PBEsol on HSE06 geometries run on wurtzite AlN in P63mc, B on Al's site next to interstitial H, charge 0, spin 1/2, about Cs symmetry, nucleus: H with 1 N at 1.02 Å, part of the defect, 1.88 Å from the atom with the most spin (remark: this charge is never the stable one) finished: isotropic ¹H hyperfine coupling a = 4.60 MHz, axial ¹H hyperfine coupling b (A∥ = a + 2b) = 7.07 MHz, net spin on the atom (in its Voronoi cell) = 0.028 electrons